DFT results

According to r2SCAN meta-GGA, BaBiBS4 (C2/m) has an average electron effective mass of 0.61 m0.
According to r2SCAN+U, TiNiO₃ (P1) has an average electron effective mass of 12.00 m0.
At the r2SCAN meta-GGA level, CsGa(SeO3)2 (C2/m) shows an average electron effective mass of 4.20 m0.
According to r2SCAN meta-GGA, ZnCeLiAs₂ (P3m1) has an average electron effective mass of 0.67 m0.
At the r2SCAN+rVV10 level, Fr2SeBr6 (Fm-3m) shows an average electron effective mass of 0.45 m0.
According to r2SCAN meta-GGA, AgCoIO6 (C2) has an average electron effective mass of 2.30 m0.
At the r2SCAN+rVV10 level, Er(OH)2Cl (P21/m) shows an average electron effective mass of 1.00 m0.
At the r2SCAN meta-GGA level, PdRbH₂F₈ (P1̄) shows an average electron effective mass of 7.90 m0.